{"compound": "Mo(C6H6)2/a-SiO2 with 4.1 surface OH groups per nm²", "system": "molecular adsorption, coverage 0.69 nm⁻²", "method": "HSE06-D3//r2SCAN+rVV10", "remark": "the same calculation in r2SCAN+rVV10 missed its lab check; one small patch, and a learned potential made the glass; the surface is metastable, as it has a lower form", "binding energy to the surface (negative if bound) [eV]": -1.13}